Calculations on a free-standing 0.44 nm thick (111) film of Rh (space group Fm-3m) (2 atomic layers) with PBEsol on rescaled r2SCAN geometries (remark: the relaxation wasn't fully converged) yield a largest atomic magnetic moment of 0.00 μB.